DFT results

| formula | system | method | remark | energy above the wurtzite phase [meV per formula unit] |
|---|---|---|---|---|
| zincblende BeO with 41.7% Zn cation substitution | stress-free, Be28Zn20O48 SQS supercell, one configuration | LDA | not checked against measurements | -17.4 |
| GaN, layered hexagonal, buckling suppressed by constraint, cation-site dopants Mg (12.5%) and Ge (12.5%) | stress-free, Ga36Mg6Ge6N48 SQS supercell, one configuration | r2SCAN | not checked against measurements | 422.7 |